r²SCAN run on LiMgIrSn in F-43m finished: formation energy = -0.49 eV/atom
HSE06 run on GaBr3Cl6 in R-3 finished: calculated band gap = 2.87 eV
HSE06 run on half-Heusler YNiSb finished: calculated band gap = 0.45 eV
r2SCAN+rVV10 run on CsNb2ReSe6 in P-6 finished: calculated least direct gap = 1.15 eV
HSE06 run on selenium tetrabromide in I4/mmm finished: calculated band gap = 0.00 eV
r2SCAN+D4 run on (HF)4(ClF) in P1 finished: volume = 11.7 Å³/atom
isotropic Eliashberg theory in PBEsol run on La3Sn in Pm-3m finished: superconducting temperature by isotropic Eliashberg theory = 7.9 K
the Bethe-Salpeter equation (on r2SCAN's bands) run on K2LiAlH3F3 in R-3m finished: total oscillator strength of the first bright exciton = 1.44 per nm³, height of the lowest singlet exciton above the lowest triplet = 368.9 meV, best-polarised oscillator strength of the first bright exciton = 2.2 per nm³, binding energy of the lowest singlet exciton by the Bethe-Salpeter equation = 1.134 eV, height of the first bright exciton above the lowest singlet = 792 meV
r2SCAN+rVV10 with independent particles and HSE06's gap run on dicesium disulfide in Immm finished: electronic permittivity by independent particles = 3.23, Abbe number = 18.0, limiting solar efficiency of a film 500 nm thick = 2.9 %, absorption coefficient at 589 nm = 0.00 per μm
r²SCAN run on Zr2PdN in Cmcm finished: root-mean-square Fermi velocity = 3.28 10⁵ m/s, ratio of the highest to the lowest plasma frequency = 1.29
r2SCAN+rVV10 run on BaPt2Bi2 in P2_1/m finished: density = 12.09 g/cm³, energy above competing phases = -41 meV/atom, cohesive energy = 4.60 eV/atom, states at Fermi level = 0.51 per eV per atom
r2SCAN+rVV10 run on KNaTl2Cl6 in R3 finished: magnetic moment = 0.00 μB/atom